Compound; Space group; System; Method; Result
tetragonal Cu₂GeMg; No. 141; -; r2SCAN; phonon-limited resistivity at 300 K 11 μΩ cm
tetragonal B₂Ta₂W; No. 127; (111) surface plane; r2SCAN; surface energy 3.7 J/m²
triclinic Bi₃F₁₆Rb₄Sb; No. 1; no spin; r2SCAN; formation energy -2.7 eV per atom
tetragonal ordered PtHg₀.₅Cd₀.₅; No. 139; (111) surface plane; r2SCAN; surface energy 1.1 J/m²